Calculated properties

trigonal TiSnS<sub>4</sub> (P-3m1, #164), bromine-for-sulfur substitution (next to 3 Ti), -1.2% (0001) epitaxial strain, dopant fraction 1/16
functional: PBE+D3(BJ)
remark: doubtful
net spin moment of the cell: 0.111 μB
largest spin moment on one atom: 0.026 μB